DFT results

borophosphosilicate glass with a 3:2:14 molar ratio of boron to phosphorus to silicon (model composition Si28B6P4O75), reaction P=O + HF → P(F)-OH of one molecule with one P=O bond, at one 1.45 Å bond picked as typical, with the attacked P bonded to O at 1.45, O at 1.57, O at 1.57 and O at 1.58 Å, and the double bond's O to P at 1.45 Å, the 2nd of 2 such; PBE0-D3(BJ) on r2SCAN+rVV10 geometries (remark: the glass is a bond-switching model); computed band gap E_g at Γ of the pristine host (no molecule present) 7.78 eV; computed E_g (supercell, Γ, pre-reaction complex) 7.96 eV; computed Γ-point band gap of the cell at the transition state 7.86 eV; computed E_g(Γ) of the product cell 7.84 eV
hydrogenated a-SiC containing 42 atom % H (Si40C44H60 supercell), reaction Si-Si + H2 → Si-H + H-Si of one molecule with one Si-Si bond, at one 2.29 Å bond picked for a low transition state, with the attacked Si bonded to 2 C and 2 Si, and the leaving Si to 1 H, 2 C and 1 Si at angles of 94°, 107° and 116° to the bond; PBE0-D3(BJ) on r2SCAN+rVV10 geometries (remark: the glass is a bond-switching model); computed band gap E_g at Γ of the pristine host (no molecule present) 4.35 eV; computed E_g (supercell, Γ, pre-reaction complex) 4.38 eV; computed Γ-point band gap of the cell at the transition state 4.34 eV; computed E_g(Γ) of the product cell 4.81 eV
amorphous SiBCN with 8% H (modelled as Si28B24N54C8H10), reaction B-N + H2 → B-H + H-N of one molecule with one B-N bond, at one 1.44 Å bond picked for a low product, with the attacked B bonded to 2 N and 1 C, and the leaving N to 1 H and 2 B at angles of 104° and 114° to the bond; PBE0-D3(BJ) on r2SCAN+rVV10 geometries (remark: the glass is a bond-switching model; this glass's gap and easiest reactions may be those of defects; a higher saddle may lie on the way); computed Γ-point band gap of the cell at the transition state 4.11 eV
amorphous SiCN:H with a hydrogen content of 39 at.% (simulation cell Si36N22C28H54), reaction Si-N + H2O → Si-OH + H-N of one molecule with one Si-N bond, Si bonded to 2 N and 2 C is attacked and N bonded to 1 H and 2 Si leaves, its remaining bonds at 116° and 118° to the one 1.77 Å bond chosen for a low TS; PBE0-D3(BJ) on r2SCAN+rVV10 geometries (remark: the glass is a bond-switching model; leaves out any barrier to the bond's final parting); computed Γ-point band gap of the cell at the transition state 5.54 eV
phosphosilicate glass with one P to eight Si (modelled as Si32P4O74), reaction P-O + HF → P-F + H-O of one molecule with one P-O bond, at one 1.59 Å bond picked for a low product, with the attacked P bonded to 4 O, and the leaving O to 2 P at an angle of 132° to the bond; PBE0-D3(BJ) on r2SCAN+rVV10 geometries (remark: the glass is a bond-switching model); computed band gap E_g at Γ of the pristine host (no molecule present) 7.79 eV; computed E_g (supercell, Γ, pre-reaction complex) 7.81 eV; computed E_g(Γ) of the product cell 7.43 eV
hydrogenated amorphous silicon (a-Si:H) containing 10% hydrogen (H12Si108 supercell), reaction Si-Si + H2O → Si-OH + H-Si of one molecule with one Si-Si bond, at one 2.43 Å bond picked for a low transition state and for a low product, with the attacked Si bonded to 4 Si, and the leaving Si to 4 Si at angles of 62°, 91° and 119° to the bond; PBE0-D3(BJ) on r2SCAN+rVV10 geometries (remark: a learned potential made the glass; the highest of 2 saddles); computed Γ-point band gap of the cell at the transition state 1.40 eV
SiOCN glass (H atomic fraction 11%, model stoichiometry Si40O40N18C10H14), reaction Si-N + HCl → Si-Cl + H-N of one molecule with one Si-N bond, attack at Si bearing 2 O and 2 N, one 1.72 Å bond chosen as representative, leaving N attached to 3 Si with its other bonds 122° and 127° from it; PBE0-D3(BJ) on r2SCAN+rVV10 geometries (remark: the glass is a bond-switching model); computed band gap E_g at Γ of the pristine host (no molecule present) 6.04 eV; computed E_g (supercell, Γ, pre-reaction complex) 6.03 eV
non-crystalline Hf2Si2O5N2, reaction Hf-N + H2O → Hf-OH + H-N of one molecule with one Hf-N bond, at one 2.01 Å Hf–N bond selected for a low transition-state energy, attacked Hf coordinated by 3 O and 2 N, leaving N by 4 Hf at 96°, 103° and 151° to that bond; PBE0-D3(BJ) on r2SCAN+rVV10 geometries (remark: a learned potential made the glass); computed band gap E_g at Γ of the pristine host (no molecule present) 4.85 eV; computed E_g (supercell, Γ, pre-reaction complex) 4.80 eV